First-principles data

Crystal, Space group, measured, Functional, Formation energy from the elements [eV/atom]
trigonal Ir₂Mg₃H₃, P3m1, -, r²SCAN, -0.29
ScMoC2, Cmcm, -, r²SCAN, -0.50
tetragonal SnIn₂Ca, P4/mmm, -, r²SCAN, -0.41
hexagonal Al₂Mg₂LiB₁₀, P6/mmm, -, r²SCAN, -0.17
Na2CuAlP2, Ibam, -, vdW-DF3-opt2, -0.49
ScGa3Al2, P4/mmm, -, r²SCAN, -0.27
tetragonal AlAu₂Mg₂, I4mm, -, r²SCAN, -0.45
tetragonal platinum monoxide, P4₂/mmc, formation enthalpy -71.2 kJ/mol (298 K), GGA-PBE, -0.24
trigonal Bi₂Mn₂Mg, P3̄m1, -, r²SCAN, -0.05
cubic IrKCs₂Br₆, Fm3̄m, -, r²SCAN, -1.39
Ca3BeTiN4, Pnna, -, GGA-PBEsol, -1.22
cubic PbPdSb, P2₁3, -, r²SCAN, -0.23